Relaxed structures from a DFT study of these cases, among others:
- a bilayer of GaSe-type GaInSe2 (Se-Ga-In-Se from the bottom) in AbbA BaaB stacking; sites lettered from the bottom, anions in capitals
- a bilayer of GaSe-type GaInSe2 (Se-Ga-In-Se from the bottom) in AbbA CbbC stacking; sites lettered from the bottom, anions in capitals
- a bilayer of GaSe-type GaInSe2 (Se-Ga-In-Se from the bottom) midway between AbbA BaaB and AbbA CbbC stacking; sites lettered from the bottom, anions in capitals
- a bilayer of GaSe-type GaInSe2 (Se-Ga-In-Se from the bottom) in AbbA AccA stacking; sites lettered from the bottom, anions in capitals
- a bilayer of GaSe-type GaInSe2 (Se-Ga-In-Se from the bottom) sliding from AbbA BaaB to AbbA CbbC stacking; sites lettered from the bottom, anions in capitals
- a bilayer of GaSe-type GaInSe2 (Se-Ga-In-Se from the bottom) with its upper layer shifted 1/6 of the cell's long diagonal from AbbA AccA stacking; sites lettered from the bottom, anions in capitals
- a bilayer of GaSe-type GaInSe2 (Se-Ga-In-Se from the bottom) with its upper layer shifted 5/12 of the cell's long diagonal from AbbA AccA stacking; sites lettered from the bottom, anions in capitals
- a bilayer of GaSe-type GaInSe2 (Se-Ga-In-Se from the bottom) with its upper layer shifted 7/12 of the cell's long diagonal from AbbA AccA stacking; sites lettered from the bottom, anions in capitals

They can include metastable forms, forms that only their symmetry keeps from distorting, and reference structures, such as a clean host or a free molecule. Many lattices were held, and may come from another functional.

A free-standing sheet (2 Ga, 2 In and 4 Se atoms), relaxed in r2SCAN+rVV10:
8
Lattice="3.3537 -1.9363 0 3.3537 1.9363 0 0 0 28" pbc="T T F"
Se 0 0 6.967
Ga 2.236 0 8.084
In 2.236 0 10.698
Se 0 0 12.05
Se 0 0 15.952
Ga 4.472 0 17.07
In 4.472 0 19.684
Se 0 0 21.033

A free-standing sheet (2 Ga, 2 In and 4 Se atoms), relaxed in r2SCAN+rVV10 with the layers' lateral shift held:
8
Lattice="3.3537 -1.9363 0 3.3537 1.9363 0 0 0 28" pbc="T T F"
Se 0.015 0 7.116
Ga 2.25 0 8.233
In 2.223 0 10.847
Se 6.691 0 12.198
Se 1.14 0 15.803
Ga 5.608 0 16.921
In 5.57 0 19.535
Se 1.098 0 20.884

A free-standing sheet (2 Ga, 2 In and 4 Se atoms), relaxed in r2SCAN+rVV10:
8
Lattice="3.3537 -1.9363 0 3.3537 1.9363 0 0 0 28" pbc="T T F"
Se 0 0 7.298
Ga 2.236 0 8.415
In 2.236 0 11.03
Se 0 0 12.379
Se 2.236 0 15.621
Ga 0 0 16.738
In 0 0 19.353
Se 2.236 0 20.702

A free-standing sheet (2 Ga, 2 In and 4 Se atoms), relaxed in r2SCAN+rVV10 with the layers' lateral shift held:
8
Lattice="3.3537 -1.9363 0 3.3537 1.9363 0 0 0 28" pbc="T T F"
Se 6.697 0 7.271
Ga 2.225 0 8.388
In 2.246 0 11.002
Se 0.011 0 12.352
Se 2.787 0 15.649
Ga 0.552 0 16.766
In 0.566 0 19.38
Se 2.802 0 20.73

A free-standing sheet (2 Ga, 2 In and 4 Se atoms), relaxed in r2SCAN+rVV10 with the layers' lateral shift held:
8
Lattice="3.3537 -1.9363 0 3.3537 1.9363 0 0 0 28" pbc="T T F"
Se 6.705 0 7.248
Ga 2.233 0 8.365
In 2.24 0 10.98
Se 0.002 0 12.33
Se 3.353 0 15.671
Ga 1.115 0 16.789
In 1.12 0 19.403
Se 3.356 0 20.752

A free-standing sheet (2 Ga, 2 In and 4 Se atoms), relaxed in r2SCAN+rVV10 with the layers' lateral shift held:
8
Lattice="3.3537 -1.9363 0 3.3537 1.9363 0 0 0 28" pbc="T T F"
Se 0.004 0 7.281
Ga 2.24 0 8.398
In 2.234 0 11.013
Se 6.701 0 12.362
Se 3.92 0 15.639
Ga 1.68 0 16.756
In 1.672 0 19.37
Se 3.908 0 20.719

A free-standing sheet (2 Ga, 2 In and 4 Se atoms), relaxed in r2SCAN+rVV10:
8
Lattice="3.3537 -1.9363 0 3.3537 1.9363 0 0 0 28" pbc="T T F"
Se 0 0 7.322
Ga 2.236 0 8.438
In 2.236 0 11.053
Se 0 0 12.402
Se 4.472 0 15.598
Ga 2.236 0 16.715
In 2.236 0 19.33
Se 4.472 0 20.679

A free-standing sheet (2 Ga, 2 In and 4 Se atoms), relaxed in r2SCAN+rVV10 with the layers' lateral shift held:
8
Lattice="3.3537 -1.9363 0 3.3537 1.9363 0 0 0 28" pbc="T T F"
Se 6.69 0 7.112
Ga 2.218 0 8.229
In 2.251 0 10.844
Se 0.02 0 12.195
Se 5.574 0 15.807
Ga 3.344 0 16.925
In 3.366 0 19.539
Se 5.602 0 20.888

A free-standing sheet (2 Ga, 2 In and 4 Se atoms), relaxed in rev-vdW-DF2:
8
Lattice="3.3812 -1.9522 0 3.3812 1.9522 0 0 0 28" pbc="T T F"
Se 0 0 6.958
Ga 2.254 0 8.096
In 2.254 0 10.728
Se 0 0 12.099
Se 0 0 15.903
Ga 4.508 0 17.044
In 4.508 0 19.676
Se 0 0 21.042

A free-standing sheet (2 Ga, 2 In and 4 Se atoms), relaxed in rev-vdW-DF2 with the layers' lateral shift held:
8
Lattice="3.3812 -1.9522 0 3.3812 1.9522 0 0 0 28" pbc="T T F"
Se 0.017 0 7.099
Ga 2.271 0 8.237
In 2.24 0 10.869
Se 6.743 0 12.239
Se 1.147 0 15.763
Ga 5.65 0 16.903
In 5.618 0 19.535
Se 1.109 0 20.901

A free-standing sheet (2 Ga, 2 In and 4 Se atoms), relaxed in rev-vdW-DF2:
8
Lattice="3.3812 -1.9522 0 3.3812 1.9522 0 0 0 28" pbc="T T F"
Se 0 0 7.284
Ga 2.254 0 8.421
In 2.254 0 11.054
Se 0 0 12.422
Se 2.254 0 15.578
Ga 0 0 16.719
In 0 0 19.351
Se 2.254 0 20.717

A free-standing sheet (2 Ga, 2 In and 4 Se atoms), relaxed in rev-vdW-DF2 with the layers' lateral shift held:
8
Lattice="3.3812 -1.9522 0 3.3812 1.9522 0 0 0 28" pbc="T T F"
Se 6.755 0 7.255
Ga 2.246 0 8.392
In 2.262 0 11.025
Se 0.008 0 12.394
Se 2.809 0 15.606
Ga 0.555 0 16.747
In 0.572 0 19.38
Se 2.826 0 20.746

A free-standing sheet (2 Ga, 2 In and 4 Se atoms), relaxed in rev-vdW-DF2 with the layers' lateral shift held:
8
Lattice="3.3812 -1.9522 0 3.3812 1.9522 0 0 0 28" pbc="T T F"
Se 6.761 0 7.242
Ga 2.252 0 8.379
In 2.257 0 11.012
Se 0 0 12.381
Se 3.381 0 15.62
Ga 1.124 0 16.76
In 1.129 0 19.393
Se 3.383 0 20.759

A free-standing sheet (2 Ga, 2 In and 4 Se atoms), relaxed in rev-vdW-DF2 with the layers' lateral shift held:
8
Lattice="3.3812 -1.9522 0 3.3812 1.9522 0 0 0 28" pbc="T T F"
Se 0.007 0 7.289
Ga 2.261 0 8.426
In 2.249 0 11.059
Se 6.753 0 12.427
Se 3.954 0 15.573
Ga 1.696 0 16.713
In 1.683 0 19.346
Se 3.937 0 20.712

A free-standing sheet (2 Ga, 2 In and 4 Se atoms), relaxed in rev-vdW-DF2:
8
Lattice="3.3812 -1.9522 0 3.3812 1.9522 0 0 0 28" pbc="T T F"
Se 0 0 7.33
Ga 2.254 0 8.467
In 2.254 0 11.1
Se 0 0 12.468
Se 4.508 0 15.532
Ga 2.254 0 16.672
In 2.254 0 19.305
Se 4.508 0 20.671

A free-standing sheet (2 Ga, 2 In and 4 Se atoms), relaxed in rev-vdW-DF2 with the layers' lateral shift held:
8
Lattice="3.3812 -1.9522 0 3.3812 1.9522 0 0 0 28" pbc="T T F"
Se 6.747 0 7.102
Ga 2.239 0 8.24
In 2.266 0 10.872
Se 0.018 0 12.242
Se 5.617 0 15.76
Ga 3.368 0 16.9
In 3.397 0 19.532
Se 5.651 0 20.898

A free-standing sheet (2 Ga, 2 In and 4 Se atoms), relaxed in optB86b-vdW:
8
Lattice="3.3714 -1.9465 0 3.3714 1.9465 0 0 0 28" pbc="T T F"
Se 0 0 6.959
Ga 2.248 0 8.099
In 2.248 0 10.726
Se 0 0 12.102
Se 0 0 15.9
Ga 4.495 0 17.043
In 4.495 0 19.67
Se 0 0 21.041

A free-standing sheet (2 Ga, 2 In and 4 Se atoms), relaxed in optB86b-vdW with the layers' lateral shift held:
8
Lattice="3.3714 -1.9465 0 3.3714 1.9465 0 0 0 28" pbc="T T F"
Se 0.018 0 7.099
Ga 2.265 0 8.24
In 2.232 0 10.866
Se 6.723 0 12.241
Se 1.145 0 15.76
Ga 5.635 0 16.903
In 5.601 0 19.53
Se 1.105 0 20.901

A free-standing sheet (2 Ga, 2 In and 4 Se atoms), relaxed in optB86b-vdW:
8
Lattice="3.3714 -1.9465 0 3.3714 1.9465 0 0 0 28" pbc="T T F"
Se 0 0 7.285
Ga 2.248 0 8.426
In 2.248 0 11.053
Se 0 0 12.426
Se 2.248 0 15.574
Ga 0 0 16.717
In 0 0 19.345
Se 2.248 0 20.716

A free-standing sheet (2 Ga, 2 In and 4 Se atoms), relaxed in optB86b-vdW with the layers' lateral shift held:
8
Lattice="3.3714 -1.9465 0 3.3714 1.9465 0 0 0 28" pbc="T T F"
Se 6.735 0 7.253
Ga 2.239 0 8.394
In 2.256 0 11.021
Se 0.008 0 12.395
Se 2.801 0 15.605
Ga 0.553 0 16.749
In 0.571 0 19.376
Se 2.818 0 20.747

A free-standing sheet (2 Ga, 2 In and 4 Se atoms), relaxed in optB86b-vdW with the layers' lateral shift held:
8
Lattice="3.3714 -1.9465 0 3.3714 1.9465 0 0 0 28" pbc="T T F"
Se 6.741 0 7.238
Ga 2.246 0 8.379
In 2.251 0 11.006
Se 0 0 12.38
Se 3.371 0 15.621
Ga 1.121 0 16.764
In 1.125 0 19.391
Se 3.373 0 20.762

A free-standing sheet (2 Ga, 2 In and 4 Se atoms), relaxed in optB86b-vdW with the layers' lateral shift held:
8
Lattice="3.3714 -1.9465 0 3.3714 1.9465 0 0 0 28" pbc="T T F"
Se 0.007 0 7.285
Ga 2.255 0 8.425
In 2.243 0 11.052
Se 6.733 0 12.425
Se 3.943 0 15.575
Ga 1.691 0 16.718
In 1.678 0 19.345
Se 3.926 0 20.716

A free-standing sheet (2 Ga, 2 In and 4 Se atoms), relaxed in optB86b-vdW:
8
Lattice="3.3714 -1.9465 0 3.3714 1.9465 0 0 0 28" pbc="T T F"
Se 0 0 7.322
Ga 2.248 0 8.462
In 2.248 0 11.09
Se 0 0 12.462
Se 4.495 0 15.538
Ga 2.248 0 16.68
In 2.248 0 19.308
Se 4.495 0 20.679

A free-standing sheet (2 Ga, 2 In and 4 Se atoms), relaxed in optB86b-vdW with the layers' lateral shift held:
8
Lattice="3.3714 -1.9465 0 3.3714 1.9465 0 0 0 28" pbc="T T F"
Se 6.727 0 7.101
Ga 2.232 0 8.242
In 2.26 0 10.869
Se 0.019 0 12.244
Se 5.599 0 15.758
Ga 3.358 0 16.901
In 3.388 0 19.528
Se 5.636 0 20.899

A free-standing sheet (2 Ga, 2 In and 4 Se atoms), relaxed in LDA:
8
Lattice="3.3107 -1.9114 0 3.3107 1.9114 0 0 0 28" pbc="T T F"
Se 0 0 7.079
Ga 2.207 0 8.2
In 2.207 0 10.776
Se 0 0 12.133
Se 0 0 15.869
Ga 4.414 0 16.992
In 4.414 0 19.569
Se 0 0 20.921

A free-standing sheet (2 Ga, 2 In and 4 Se atoms), relaxed in LDA with the layers' lateral shift held:
8
Lattice="3.3107 -1.9114 0 3.3107 1.9114 0 0 0 28" pbc="T T F"
Se 0.012 0 7.225
Ga 2.22 0 8.346
In 2.196 0 10.923
Se 6.607 0 12.279
Se 1.118 0 15.722
Ga 5.529 0 16.846
In 5.505 0 19.423
Se 1.091 0 20.775

A free-standing sheet (2 Ga, 2 In and 4 Se atoms), relaxed in LDA:
8
Lattice="3.3107 -1.9114 0 3.3107 1.9114 0 0 0 28" pbc="T T F"
Se 0 0 7.432
Ga 2.207 0 8.552
In 2.207 0 11.129
Se 0 0 12.486
Se 2.207 0 15.514
Ga 0 0 16.639
In 0 0 19.217
Se 2.207 0 20.569

A free-standing sheet (2 Ga, 2 In and 4 Se atoms), relaxed in LDA with the layers' lateral shift held:
8
Lattice="3.3107 -1.9114 0 3.3107 1.9114 0 0 0 28" pbc="T T F"
Se 6.614 0 7.397
Ga 2.199 0 8.517
In 2.215 0 11.095
Se 0.007 0 12.451
Se 2.751 0 15.549
Ga 0.544 0 16.674
In 0.56 0 19.252
Se 2.767 0 20.603

A free-standing sheet (2 Ga, 2 In and 4 Se atoms), relaxed in LDA with the layers' lateral shift held:
8
Lattice="3.3107 -1.9114 0 3.3107 1.9114 0 0 0 28" pbc="T T F"
Se 6.619 0 7.382
Ga 2.204 0 8.502
In 2.211 0 11.079
Se 0.001 0 12.436
Se 3.309 0 15.565
Ga 1.1 0 16.689
In 1.106 0 19.267
Se 3.313 0 20.619

A free-standing sheet (2 Ga, 2 In and 4 Se atoms), relaxed in LDA with the layers' lateral shift held:
8
Lattice="3.3107 -1.9114 0 3.3107 1.9114 0 0 0 28" pbc="T T F"
Se 0.006 0 7.432
Ga 2.213 0 8.552
In 2.204 0 11.129
Se 6.613 0 12.485
Se 3.871 0 15.515
Ga 1.659 0 16.639
In 1.65 0 19.217
Se 3.857 0 20.569

A free-standing sheet (2 Ga, 2 In and 4 Se atoms), relaxed in LDA:
8
Lattice="3.3107 -1.9114 0 3.3107 1.9114 0 0 0 28" pbc="T T F"
Se 0 0 7.482
Ga 2.207 0 8.602
In 2.207 0 11.18
Se 0 0 12.536
Se 4.414 0 15.464
Ga 2.207 0 16.588
In 2.207 0 19.166
Se 4.414 0 20.518

A free-standing sheet (2 Ga, 2 In and 4 Se atoms), relaxed in LDA with the layers' lateral shift held:
8
Lattice="3.3107 -1.9114 0 3.3107 1.9114 0 0 0 28" pbc="T T F"
Se 6.612 0 7.224
Ga 2.198 0 8.344
In 2.215 0 10.922
Se 0.012 0 12.278
Se 5.506 0 15.723
Ga 3.303 0 16.847
In 3.321 0 19.424
Se 5.528 0 20.776

A free-standing sheet (2 Ga, 2 In and 4 Se atoms), relaxed in r2SCAN+rVV10 with the layers' lateral shift held:
8
Lattice="3.3537 -1.9363 0 3.3537 1.9363 0 0 0 28" pbc="T T F"
Se 3.356 1.918 7.195
Ga 2.238 -0.019 8.312
In 2.235 0.016 10.926
Se 3.351 -1.915 12.277
Se 3.349 0.466 15.724
Ga 1.111 0.473 16.842
In 1.124 0.498 19.456
Se 3.36 0.498 20.805
